First-principles data

ordered AlP0.5As0.5 (space group R3m)
functional: BLYP
mean atomic volume: 23 Å³ per atom

CaInAs (space group P3m1)
functional: HSE06@PBE
calculated energy gap: 0.3 eV

Sr2GaNbO6 (space group P4/mmm)
functional: MACE-MPA-0 (machine-learned potential)
remark: without LO-TO splitting
highest phonon wavenumber at q = 0 (without LO–TO splitting): 699 cm-1

Ca2SbTaO6 (space group I4/m), at 4 GPa
functional: PBE
ΔV/V: -2.909 %